- InS (C2/m), on the lattice of InSe: rSCAN harmonic average of the effective mass of holes over crystal directions 0.447 mₑ
- tetragonal PbSi2Ge3 (I-4m2, No. 119), on the lattice of SnSi2Ge3: GGA-PBEsol average distance from each atom to its closest neighbor 2.442 Å, mean distance between the lead site and the 4 closest atoms 2.633 Å
- hexagonal BaSrMn2O6 (P-6m2, No. 187), -2.4% uniaxial strain along [1-100]: GGA-PBE (remark: not the ground state) largest single-site spin moment (m_max) 2.719 μ_B, energy difference ΔE with respect to the unstrained lattice 3.381 meV/atom, uniaxial stress (tension positive) -3.189 GPa
- orthorhombic ScPb2TaO6 (Pmm2, No. 25): GGA-PBE lattice parameter along the a axis 4.046 Å, lattice parameter b 8.197 Å, unit cell dimension c 4.280 Å, crystal density 8.614 g/cm^3, average distance from each atom to its closest neighbor 2.061 Å, shortest Sc–neighbor distance in the first coordination shell 2.007 Å
- Cu4TiS4 (I-42m), -3% biaxial strain in the (001) plane: GGA-PBEsol atomic volume 16.2 A^3/atom
- cubic ruthenium (Fm-3m, No. 225): GGA-PBEsol S-wave velocity of the polycrystalline material 3.997 km/s, Debye temperature ΘD from the average sound velocity 556.9 K [expt.: Ru (P63/mmc): Debye temperature 600 K (0 K); Ru (hcp, P63/mmc): transverse speed of sound 3740 m/s]
- tetragonal CaSrZr2O6 (P4/mmm, No. 123): SCAN effective mass of electrons 0.52 mₑ
- Sb2SeTe2, two-dimensional crystal: GGA-PBEsol lattice parameter along the a axis 4.162 Å, average distance from each atom to its closest neighbor 2.970 Å, vertical distance between the top and bottom atoms 7.019 Å
- hexagonal Ti2CCd (P63/mmc, No. 194): r²SCAN crystal density 6.106 g/cm^3, average distance from each atom to its closest neighbor 2.350 Å, lattice parameter along the a axis 3.091 Å, unit cell dimension c 14.47 Å, mean distance between the cadmium site and the 12 closest atoms 3.076 Å [expt.: a = 3.1, c = 14.41 Å (MAX phase)]
- monoclinic silicon disulfide (C2, No. 5): HSE06@PBE theoretical bandgap energy 3.34 eV
- tetragonal TiPdZn2 (P4/mmm, No. 123), +1.6% biaxial strain in the (100) plane: GGA-PBE theoretical bandgap energy 0.00 eV
- BiSbTe3, two-dimensional crystal: HSE06@PBE electron affinity χ 4.02 eV